Compound & System & Method & Remark & Isotropic ¹³⁷Ba hyperfine coupling a [MHz] & Anisotropic ¹³⁷Ba hyperfine parameter b (A∥ = a + 2b) [MHz] \\
\hline
baddeleyite-type HfO2 & Ba substitutional on Hf adjacent to a S substitutional on O, charge +1, spin 1/2, on the O site with 3 Hf at a mean 2.08 Å, about C1 symmetry, nucleus: Ba with 7 O at 2.34 to 3.36 Å and 1 S at 2.84 Å, part of the defect, 2.84 Å from the atom with the most spin & PBEsol on HSE06 geometries & this charge is never the stable one; the isotropic part lacks core polarization & 7.53 & 17.2 \\